Within DFT (r2SCAN), O₂Si (space group Fd-3m) (+4.5% [111] uniaxial strain, lateral dimensions fixed) is found to have a strain-induced change in total energy of 27.31 meV atom⁻¹ and a uniaxial stress σ (positive in tension) of 11.62 GPa.
ordered In₀.₆₂₅Ga₀.₃₇₅Se (space group P3m1) (uniaxially strained by +1% along [11-20]) was studied in rev-vdW-DF2, where its strain-induced change in total energy equals 0.516 meV atom⁻¹ and its uniaxial stress σ (positive in tension) equals 0.594 GPa.
Within rigid-ion Morse (force field), titanite-type CaGe₂O₅ (space group C2/c) (+2.4% (100) biaxial strain) is found to have a strain-induced change in total energy of 12.79 meV atom⁻¹ and a mean in-plane stress σ∥ (positive = tensile) of 6.887 GPa.
BrCs₂I₅K₄ (space group Amm2) ([001]–[010] shear strain: +3.6%) was studied in PET-OMat-S+D3(BJ) (machine-learned potential), where its strain-induced change in total energy equals 0.443 meV atom⁻¹ and its shear stress τ equals 0.086 GPa.
Within CHGNet 0.3.0 (machine-learned potential), wurtzite AlP (-2.25% (0001) biaxial strain) is found to have a strain-induced change in total energy of 3.577 meV atom⁻¹ and a mean in-plane stress σ∥ (positive = tensile) of -1.439 GPa.
OS₂Sc₆Se₆ (space group Imm2) (-3.6% (001) biaxial strain) was studied in DFT (PBEsol), where its strain-induced change in total energy equals 6.614 meV atom⁻¹ and its mean in-plane stress σ∥ (positive = tensile) equals -1.044 GPa.
InAlPSb (space group P21/m) (-2% biaxial strain in the (001) plane) was studied in DFT (PBEsol) (remark: doubtful), where its strain-induced change in total energy equals 6.583 meV atom⁻¹.
BeGa₂Te₄ (space group I-4) (+1% (001) biaxial strain) was studied in PET-OMat-S (machine-learned potential), where its strain-induced change in total energy equals 1.053 meV atom⁻¹ and its mean in-plane stress σ∥ (positive = tensile) equals 0.561 GPa.
Within MACE-MPA-0 (machine-learned potential), La2Au6Al (space group P-3m1) (+1.6% uniaxial strain along [0001], other dimensions held) is found to have a strain-induced change in total energy of 1.841 meV atom⁻¹ and a uniaxial stress σ (positive in tension) of 1.619 GPa.
GeNi₂S₄ (space group Fd-3m) (-1.5% (001) biaxial strain) was studied in hybrid DFT (HSE06) (remark: doubtful: the cells may differ in a second way, such as a distortion that only some of them made, so their differences needn't come from the stated change), where its strain-induced change in total energy equals -94.33 meV atom⁻¹ and its mean in-plane stress σ∥ (positive = tensile) equals 10.05 GPa.
In2AlN2As (space group P3m1) (-1% biaxial strain in the (0001) plane) was studied in DFT (r2SCAN) (remark: doubtful), where its strain-induced change in total energy equals 2.127 meV atom⁻¹.
SnGeCSi5 (space group P222) (-3% uniaxial strain along [001]) was studied in PET-MAD-S 1.6 (machine-learned potential), where its strain-induced change in total energy equals 5.386 meV atom⁻¹ and its uniaxial stress σ (positive in tension) equals -2.944 GPa.